crystal & space group & system & method & remark & CBM depth below vacuum [eV] \\
\hline
Cu$_{2}$Ge$_{3}$O$_{8}$ & #12 & (1 0 0) slab, 9.6 Å slab & r2SCAN+D3(BJ)-ATM & not the ground state & 5.94 \\
Pb$_{3}$SSe$_{2}$ & #11 & (1 0 0) slab, 14.8 Å slab & r2SCAN+rVV10 & - & 3.97 \\
CdMn2Br6 & - & S substituting for Br in a sheet, 1 in 24 & DFT-PBEsol & - & 5.47 \\
(100)-oriented AlGaSe$_{4}$Sr surface & P4/nbm, #125 & 7.7-Å-thick slab & r2SCAN+D3(BJ)-ATM & - & 3.50 \\
Ba$_{3}$Se$_{2}$Po & #164 & (10$\bar{1}$0) slab, 12.3 Å slab & DFT-r2SCAN & - & 2.47 \\
CaBi$_{2}$F$_{8}$ & #139 & (1 0 1) slab, 10.0 Å slab & DFT-r2SCAN & - & 3.23 \\
Cs$_{2}$TlAs & #11 & (0 1 0) slab, 9.9 Å slab & HSE12s & - & 1.64 \\
Sr$_{2}$OTe & #63 & (1 1 0) slab, 12.2 Å slab & HISS+SOC & - & 2.27 \\
gallium tantalate & #12 & (1 0 0) slab, 18.0 Å slab & DFT-HSE06 & - & 2.35 \\
HfPt$_{4}$S$_{4}$Se$_{6}$ & #8 & atomically thin sheet, 2-layer & HISS+SOC & doubtful & 4.63 \\
ScIn$_{2}$AlN$_{4}$ & #82 & (1 0 0) slab, 4.8 Å slab & r2SCAN+D3(BJ) & - & 3.62 \\
Zr$_{2}$N$_{2}$O & #12 & (0 1 0) slab, 8.5 Å slab & DFT-PBEsol & - & 3.32 \\
CoC4N2H4Cl2 & - & neutral C-on-Cl antisite in a sheet, 26-atom cell & DFT (LDA) & doubtful & 3.88 \\
Cd$_{2}$SnS$_{2}$Se & #156 & (11$\bar{2}$0) slab, 4.0 Å slab & DFT-HSE06 & - & 3.12 \\
CdHgS$_{2}$ & #26 & (0 1 0) slab, 7.2 Å slab & r2SCAN+rVV10 & - & 4.72 \\
K2NiF4-type dicalcium silicate & #139 & (0 0 1) slab, 5.8 Å slab & HISS & - & 0.71 \\
BaAgSF & P4/nmm & (100) surface, 4.2 Å film & BEEF-vdW & - & 3.35 \\
ZrTi$_{2}$Sn$_{2}$Se$_{10}$ & - & atomically thin sheet & BEEF-vdW & - & 5.59 \\
LiCaAs & - & slab model of the (001) surface, approximately 8 Å thick, with Cd on the outermost Ca sites & DFT-HSE06 & - & 2.69 \\
NaLuSe$_{2}$ & #166 & (11$\bar{2}$0) slab, 10.0 Å slab & HSE12 & - & 2.49 \\
HfZrS$_{2}$Se$_{2}$ & #12 & atomically thin sheet, 2-layer & HSE06+D3(BJ) & - & 5.01 \\
Ag2BiSbSe4 & Imma & (110) surface, 14.3 Å film & DFT-HSE06 & - & 3.80 \\
La2OS2 & Cmc21 & (010) surface, 22.9 Å film & DFT-PBEsol & - & 2.94 \\
InGa$_{2}$Te$_{2}$Se & #8 & atomically thin sheet, 1L nanosheet & PBEsol+D3 & - & 3.78 \\
lithium bromide & - & slab model of the (11$\bar{2}$0) surface, ≈8-Å-thick layer & MS2 & - & 1.67 \\
Cs$_{2}$PdSb$_{2}$ & #63 & (0 1 0) slab, 7.5 Å slab & DFT-r2SCAN & - & 1.29 \\
Pb$_{4}$Se$_{3}$Te & #11 & (0 0 1) slab, 10.1 Å slab & DFT-HSE06 & - & 3.64 \\
cesium dibromoiodide & #166 & (11$\bar{2}$0) slab, 16.1 Å slab & DFT-r2SCAN & - & 4.01 \\
CdI2-type cobalt(II) bromide & - & atomically thin sheet, 1L nanosheet & HSE12 & - & 3.49 \\
Tl$_{5}$Br$_{4}$I & #12 & (1 0 0) slab, 13.5 Å slab & DFT-PBEsol & - & 3.13 \\
Cd$_{3}$S$_{2}$Se & #9 & (0 1 0) slab, 7.3 Å slab & DFT-r2SCAN & - & 4.19 \\
InSb$_{3}$Se$_{6}$ & #11 & (0 1 0) slab, 4.1 Å slab & DFT (LDA) & - & 4.05 \\